First-principles data

Within r2SCAN, Ga₈Ir₃Tb₃ (Immm) is found to have an interband ε2 (3 eV) of 18 and an interband ε2 (5 eV) of 9.6.

Within r2SCAN, Pd₂CaAs₂ (P4/mmm) is found to have an absorption of a small sphere in water (400 to 700 nm) of 23 μm²/μm³ and an absorption of a small sphere in water (700 to 1350 nm) of 9.7 μm²/μm³.

Within r²SCAN shifted to the HSE06 gap + spin-orbit coupling, BiAl₂As (I4̄2d) is found to have a refractive index at 589 nm (across c) of 4.18 and a refractive index at 589 nm (along c) of 4.21.

La3IrGa3Ge2 (P-62m) was studied in r2SCAN, where its states at the Fermi level per eV per atom of its element (La 5d) equals 0.44, its states at the Fermi level per eV per atom of its element (La 4f) equals 0.054, its states at the Fermi level per eV per atom of its element (Ir 5d) equals 0.27, its states at the Fermi level per eV per atom of its element (Ga 4s) equals 0.042, its states at the Fermi level per eV per atom of its element (Ga 4p) equals 0.17 and its states at the Fermi level per eV per atom of its element (Ge 4s) equals 0.027.

Within r2SCAN, Sc5TiAu4 (P4/mmm) is found to have a states at the Fermi level of 0.68 per eV per atom.

PdPtZn (Cmcm) was studied in r2SCAN, where its plasma frequency equals 6.69 eV, its rms Fermi velocity equals 7.82 ×10⁵ m/s, its resistivity times mean free path equals 9.14 ×10⁻¹⁶ Ω m², its lowest plasma frequency equals 6.61 eV, its highest plasma frequency equals 6.82 eV and its resistivity times mean free path along best axis equals 8.75 ×10⁻¹⁶ Ω m².

GaFe₄Ge₃ (R3) was studied in r2SCAN, where its log moment slope with log volume equals 1.39 and its hydrostatic bulk modulus equals 117 GPa.

In₇La (Fm3̄m) was studied in r2SCAN, where its nearest neighbours (In–In) equals 3.37 Å and its nearest neighbours (La–In) equals 3.37 Å.

Within r2SCAN, InAu₆Ti₂ (C2/m) is found to have a formation energy of -0.34 eV per atom.

PtBa₆N (P3̄1m) was studied in r²SCAN+rVV10, where its magnetisation equals 0.039 T and its spin polarisation at Fermi level equals -3 %.

Within r2SCAN, Y3RhIn3Sn2 (P-62m) is found to have a wavelength (dip in reflectance) of 440 nm and a reflectance (dip in reflectance) of 47 %.

Mo₃V₂Ti₂ (C2/m) was studied in r2SCAN, where its electrons per atom (filled shells, Ti 3d) equals 2.9, its band centre from the Fermi level (filled shells, Ti 3d) equals -1.48 eV, its electrons per atom (filled shells, V 3d) equals 3.9, its band centre from the Fermi level (filled shells, V 3d) equals -1.46 eV, its electrons per atom (filled shells, Mo 4d) equals 5.3 and its band centre from the Fermi level (filled shells, Mo 4d) equals -2.27 eV.

Within r2SCAN, Rh₄YLa₂Sb₃ (P4̄m2) is found to have an electrons per atom (filled shells, Rh 4d) of 8.5, a band centre from the Fermi level (filled shells, Rh 4d) of -2.53 eV, an electrons per atom (filled shells, Sb 5s) of 1.5, a band centre from the Fermi level (filled shells, Sb 5s) of -10.20 eV, an electrons per atom (filled shells, Sb 5p) of 3.4 and a band centre from the Fermi level (filled shells, Sb 5p) of -3.69 eV.

NH₆O₂F (Pnma) was studied in r²SCAN + spin-orbit coupling, where its valence spin splitting equals 0.00 meV, its valence spin splitting coefficient α equals 0.00 eV Å, its conduction spin splitting equals 0.00 meV and its conduction spin splitting coefficient α equals 0.00 eV Å.

Within r2SCAN, Rh₅Ni₆Mn (Immm) is found to have a mean Bader charge (Mn) of 0.77 e, a mean Bader charge (Ni) of 0.10 e and a mean Bader charge (Rh) of -0.27 e.

SnMgNd (I4/mmm) was studied in r2SCAN, where its states at the Fermi level per eV per atom of its element (Nd 5d) equals 0.76, its states at the Fermi level per eV per atom of its element (Sn 5s) equals 0.011 and its states at the Fermi level per eV per atom of its element (Sn 5p) equals 0.25.

OsLiF₆ (R3̄) was studied in r2SCAN, where its net magnetic moment equals 0.00 μB per atom.

GaCo₄V₃ (P4/mmm) was studied in r2SCAN, where its interband ε2 (3 eV) equals 29 and its interband ε2 (5 eV) equals 7.9.

Within r2SCAN, ZnZrSc₂N (P4/mmm) is found to have a nearest neighbours (Sc–N) of 2.18 Å, a nearest neighbours (Zr–N) of 2.23 Å and a nearest neighbours (Zr–Zn) of 3.09 Å.

Mn₃TlK₄Br₁₂ (Im3̄m) was studied in r²SCAN+U+rVV10, where its field gradient's asymmetry (Mn) equals 0.00, its quadrupole coupling size (Mn) equals 19.6 MHz and its highest NQR line (Mn) equals 5.89 MHz.

ordered YSe₀.₇₅S₀.₂₅ (Cmmm) was studied in r2SCAN, where its unscreened plasma energy of free electrons equals 3.71 eV, its least unscreened plasma energy over polarisations equals 2.95 eV, its lowest plasmon equals 2.84 eV, its width of clear window above plasmon equals 0.00 eV, its plasmonic quality −ε1/ε2 at 633 nm equals 1.2 and its sunlight absorbed by an opaque piece equals 37 %.

Within r2SCAN, ordered SrSn₀.₅Ge₀.₅ (P2₁/m) is found to have a states at the Fermi level of 0.33 per eV per atom.

InBa₄Ge₃ (Pmm2) was studied in r2SCAN, where its formation energy equals -0.67 eV per atom.

Within r2SCAN, Pt₃PdY₂Ge₄ (P4̄m2) is found to have a formation energy of -0.93 eV per atom.